DFT results

Task: estimate the r2SCAN+D3(BJ) result for trigonal Hf2ZrSe2Te4 [P3m1, trigonal] (-0.8% uniaxial strain parallel to [11-20]).
Answer: density of states within about 0.2 eV of the Fermi energy 0.157 states/eV per atom, strain energy 0.553 meV atom⁻¹ and uniaxial stress (tension positive) -0.685 GPa

Task: estimate the HSE06 result for monoclinic vanadium tetraphosphide (VP4) [C2/m, monoclinic].
Answer: density of states within about 0.2 eV of the Fermi energy 0.258 states/eV per atom

Task: estimate the rVV10 result for Sn3SSe2Te3 [P3m1] (on the lattice of Pt3SSe2Te3) (remark: doubtful).
Answer: density of states within about 0.2 eV of the Fermi energy 0.422 states/eV per atom

Q: What does optPBE-vdW give for rhombohedral tin(IV) selenide (SnSe2) [R3m, rhombohedral]?
A: The density of states within about 0.2 eV of the Fermi energy is 0.438 states/eV per atom and the ⟨vF⟩ is 5.898 10⁵ m/s.

Task: estimate the r2SCAN-L result for rhombohedral Ti2CrN [R-3m, rhombohedral] (fixed Zr2CrN cell).
Answer: density of states within about 0.2 eV of the Fermi energy 1.040 states/eV per atom, ⟨vF⟩ 1.848 10⁵ m/s, degree of spin polarisation around EF -3.59 % and highest spin magnetic moment among all atomic sites 3.901 μB

Task: estimate the PBEsol result for Ta2Au [P4/nmm].
Answer: density of states within about 0.2 eV of the Fermi energy 0.696 states/eV per atom

Task: estimate the HSE06 result for tetragonal W8Hg [I4/mmm, tetragonal].
Answer: density of states within about 0.2 eV of the Fermi energy 0.546 states/eV per atom

Task: estimate the rVV10 result for orthorhombic Hf6TeSe3 [Amm2, orthorhombic].
Answer: density of states within about 0.2 eV of the Fermi energy 0.353 states/eV per atom, polycrystalline shear modulus in the Voigt-Reuss-Hill approximation 37.98 GPa, polycrystalline Young's modulus (Hill) 93.24 GPa and polycrystalline Poisson's ratio ν (Hill average) 0.227

Q: What does PBEsol give for hexagonal MoAlB4 [P6/mmm, hexagonal]?
A: The density of states within about 0.2 eV of the Fermi energy is 0.378 states/eV per atom, the polycrystalline shear modulus in the Voigt-Reuss-Hill approximation is 143.4 GPa, the polycrystalline Young's modulus (Hill) is 358.8 GPa, the c11 is 586.8 GPa, the c12 is 160.5 GPa and the c13 is 68.94 GPa.

Q: What does WC give for rhombohedral Ag2AlIn [R3m, rhombohedral]?
A: The density of states within about 0.2 eV of the Fermi energy is 0.300 states/eV per atom and the ⟨vF⟩ is 11.92 10⁵ m/s.

Q: What does AM05 give for tetragonal VZrCN [P4/nmm, tetragonal]?
A: The density of states within about 0.2 eV of the Fermi energy is 0.477 states/eV per atom.

Q: What does r2SCAN give for tetragonal Y2HfGa5 [I4mm, tetragonal]?
A: The density of states within about 0.2 eV of the Fermi energy is 0.419 states/eV per atom.

Q: What does PBEsol give for monoclinic PtNiAl2 [Cm, monoclinic]?
A: The density of states within about 0.2 eV of the Fermi energy is 0.225 states/eV per atom, the ⟨vF⟩ is 6.615 10⁵ m/s, the polycrystalline shear modulus in the Voigt-Reuss-Hill approximation is 62.95 GPa, the polycrystalline Young's modulus (Hill) is 168.7 GPa, the unscreened plasma energy averaged over polarisation directions is 4.713 eV and the product of resistivity and electron mean free path, averaged over directions is 17.04 10⁻¹⁶ Ω m².

Q: What does LDA give for In2NSb [R3m]?
A: The density of states within about 0.2 eV of the Fermi energy is 0.413 states/eV per atom.

Q: What does PBEsol give for tetragonal HfZnNi [I4mm, tetragonal]?
A: The density of states within about 0.2 eV of the Fermi energy is 0.629 states/eV per atom, the ⟨vF⟩ is 2.495 10⁵ m/s, the polycrystalline shear modulus in the Voigt-Reuss-Hill approximation is 38.52 GPa, the polycrystalline Young's modulus (Hill) is 106.3 GPa, the c11 is 166.2 GPa and the c12 is 134.3 GPa.

Q: What does HSE06 give for tetragonal LaCoGa5 [P4/mmm, tetragonal]?
A: The density of states within about 0.2 eV of the Fermi energy is 0.277 states/eV per atom.

Q: What does r2SCAN+SOC give for tetragonal Ag2CuSbTe4 [I-42m, tetragonal]?
A: The density of states within about 0.2 eV of the Fermi energy is 0.321 states/eV per atom.

Q: What does rSCAN give for MoGaB4 [P6/mmm]?
A: The density of states within about 0.2 eV of the Fermi energy is 0.362 states/eV per atom.

Task: estimate the PBEsol result for orthorhombic HfMo2N [Cmmm, orthorhombic].
Answer: density of states within about 0.2 eV of the Fermi energy 0.785 states/eV per atom, ⟨vF⟩ 3.561 10⁵ m/s, unscreened plasma energy averaged over polarisation directions 5.221 eV and product of resistivity and electron mean free path, averaged over directions 8.504 10⁻¹⁶ Ω m²

Task: estimate the rSCAN result for tetragonal Ta7Pt [I4/mmm, tetragonal] (-0.5% uniaxial strain parallel to [100]).
Answer: density of states within about 0.2 eV of the Fermi energy 0.677 states/eV per atom

Task: estimate the HSE06 result for B19 TiAu [Pmma, orthorhombic] ((001) plane strained biaxially by +1.5%, remaining dimensions unchanged) (remark: doubtful: the average over energy may be far from the value at the Fermi level itself, and can even change the other way).
Answer: density of states within about 0.2 eV of the Fermi energy 0.509 states/eV per atom

Q: What does HISS+SOC give for MoGeAs [P4/nmm]?
A: The density of states within about 0.2 eV of the Fermi energy is 0.474 states/eV per atom.

Q: What does HSE06 give for rhombohedral Hf2VMo2 [R-3m, rhombohedral]?
A: The density of states within about 0.2 eV of the Fermi energy is 0.723 states/eV per atom.

Q: What does r2SCAN-L give for rhombohedral Si2GeSn [R3m, rhombohedral] (+1.6% biaxial strain parallel to (0001))?
A: The density of states within about 0.2 eV of the Fermi energy is 0.025 states/eV per atom, the strain energy is 4.443 meV atom⁻¹ and the average of the two in-plane principal stresses (tension taken as positive) is 2.324 GPa.

Task: estimate the MS1 result for orthorhombic Ni2PdS4 [Cmmm, orthorhombic] (external pressure of 12 GPa).
Answer: density of states within about 0.2 eV of the Fermi energy 0.467 states/eV per atom

Q: What does LDA give for tetragonal Sc2RhAu [P4/mmm, tetragonal]?
A: The density of states within about 0.2 eV of the Fermi energy is 0.738 states/eV per atom and the ⟨vF⟩ is 4.534 10⁵ m/s.

Q: What does MGGAC give for hexagonal YScAl6 [P-6m2, hexagonal]?
A: The density of states within about 0.2 eV of the Fermi energy is 0.355 states/eV per atom.

Task: estimate the TASK result for WTi2S5Te [P3m1].
Answer: density of states within about 0.2 eV of the Fermi energy 0.456 states/eV per atom, degree of spin polarisation around EF 61.28 % and highest spin magnetic moment among all atomic sites 0.570 μB

Q: What does HSEsol give for D019 WCo3 (-3% uniaxial strain parallel to [0001])?
A: The density of states within about 0.2 eV of the Fermi energy is 0.251 states/eV per atom, the degree of spin polarisation around EF is 10.03 % and the highest spin magnetic moment among all atomic sites is 1.053 μB.

Task: estimate the vdW-DF3-opt1 result for orthorhombic CaZnGa2 [Cmcm, orthorhombic].
Answer: density of states within about 0.2 eV of the Fermi energy 0.367 states/eV per atom

Task: estimate the LDA result for tetragonal SrRuCoAs2 [I-4m2, tetragonal].
Answer: density of states within about 0.2 eV of the Fermi energy 0.431 states/eV per atom

Q: What does WC give for CaLaAl2Si2 [P-3m1]?
A: The density of states within about 0.2 eV of the Fermi energy is 0.443 states/eV per atom.